Simulation summary

compound, case, theory, remark, result
amorphous In-Ga-Zn-O (In:Ga:Zn = 2:1:2), "Zn atom (bonded to 5 O; 2.79 Å from the defect) at an O vacancy holding one H (charge -1; as H on metal; the missing O was bonded to 2 Ga and 1 Zn; nearest metals Zn at 1.7 Å, Ga at 1.8 Å, Ga at 2.6 Å, Zn at 2.9 Å and In at 3.2 Å)", HSE06 on r2SCAN geometries, "such values missed their lab check; a learned potential made the glass; it may ionize in a larger cell; metals trap two of the electrons, and in HSE06 such forms are almost never as stable as charge +1; includes a lasting rearrangement of the glass", ⁶⁷Zn quadrupole coupling constant (C_Q) 7.3 MHz
wurtzite-structure Al0.67Sc0.33N with 4.17% of its cation sites occupied by In, "stress-free, single Al30Sc16In2N48 special quasirandom structure, lowest-barrier path found without constraints for polarization reversal in 48 formula units", r2SCAN+rVV10, not checked against measurements, barrier height for polarization switching 66.9 meV per formula unit